Calculated properties

Q: What does DFT-r2SCAN give for Y on Ca's site next to Y on Ca's site in CaF2 (space group Fm-3m) (remark: the host may rearrange around Y_Ca–Y_Ca(0))?
A: The transition level ε(2+/0) measured from the VBM is 6.90 eV.

Task: estimate the r2SCAN+rVV10 with HSE06 band edges result for interstitial hydrogen (H_i) in monoclinic barium hexathiodiphosphate(IV) (space group P2_1/c, no. 14).
Answer: transition level ε(1+/1−) measured from the VBM 2.26 eV and transition level ε(1+/1−) measured down from the CBM 2.04 eV